the reaction Ru(EtCp)2* + O* → Ru(cyclo[C(CHCH3)CHCHCHCH])(EtCp)* + OH* on Ru(0001); RPBE//rev-vdW-DF2 (remark: no saddle, and the path may rise further); E_max(proposed path) − ΣE(separately adsorbed reactants) 1.61 eV
SiFI2* dissociation to SiFI* + I* on Si-terminated PtSi(011) (cell axes ordered b < a < c); harmonic transition-state theory on rev-vdW-DF2 (remark: this method missed its lab check on barriers; the saddle has no imaginary mode on a rigid slab); log10 k_fwd (s⁻¹) at 200 °C 12.2; log10 k_fwd (s⁻¹) at 300 °C 12.3; log10 k_fwd (s⁻¹) at 400 °C 12.3; 300 °C reverse rate constant per site at unit coverages, log10(k/s⁻¹) 8.1
t-phase HfO2 (P42/nmc) with 75 cation % Zr filled layer by layer into adjacent cation planes stacked along [100] of the polar phase, no external stress, supercell composition Zr24Hf8O64; r²SCAN (remark: not checked against measurements); mean optical dielectric constant 4.99
amorphous SiO2 with 4.1 OH per nm², C atom (in a molecule with no bond to the surface; bonded to H, 2 C and Co; one of 5 alike) of intact adsorbed CoCp(CO)2, coverage 0.69 per nm²; HSE06 ΔSCF on r²SCAN+rVV10 geometries (remark: its lab check passed, but had no case like this; one small patch, and a learned potential made the glass; the surface is metastable, as it has a lower form); C 1s binding energy (referenced to the vacuum level of the adsorbate-free surface, calibrated to one measured line) 290.27 eV
Ir in Fm-3m, free-standing 0.77 nm thick (100) film, 4 atomic layers, with 6.7 O atoms/nm² adsorbed in an ordered layer on the top face; RPBE on rescaled r²SCAN geometries; DOS(E_F) normalised by the number of atoms in the conductor 1.37 states/(eV atom)
hydroxylated (-111) face of monoclinic-phase HfO2 bearing 2.3 terminal and 2.3 bridging OH groups per square nanometer, surface O atom (bonded to 3 Hf, and to Hf of the adsorbate; 1.3 Å below the adsorbate-free surface's top heavy atom) beside the adsorbed product of the step O-Hf(NEtMe)3* → O-Hf(NEtMe)(NMeCHMe)* + HNEtMe (earlier: Hf(NEtMe)4 binds at O-H and loses NEtMe as HNEtMe), coverage 0.76 × 10¹⁴ cm⁻²; PBEsol ΔSCF on r²SCAN+rVV10 geometries (remark: its lab check passed, but had no case like this; the product may have lower forms); O 1s binding energy (referenced to the vacuum level of the adsorbate-free surface, calibrated to one measured line) 535.59 eV; O 1s BE shift from the substrate signal 0.24 eV
Mo(110), with half a layer of O in threefold hollows (2×1), C atom (bonded to 2 H and 2 C; one of 2 alike) of intact adsorbed (benzene)(1,3-cyclohexadiene)ruthenium, coverage 0.89 per nm²; PBEsol ΔSCF on r²SCAN+rVV10 geometries (remark: its lab check passed, but had no case like this; partly dissociated, with a bond stretched by over 18%; at best metastable, as a reacted form is lower; the hole is probably overscreened in this small cell; a charge-transfer final state, so the main line may lie higher); C 1s core-level binding energy relative to E_F (calibrated against one experimental peak) 285.04 eV
beta-silicon nitride in P63/m, nitrogen vacancy, charge +2, spin 1/2, on the N site with 3 Si at a mean 1.73 Å, about Cs symmetry, nucleus: Si with 3 N at 1.68 Å, with the most spin; PBEsol on HSE06 geometries (remark: this charge is never the stable one); N↑ − N↓ in the atom's Voronoi cell 0.198 electrons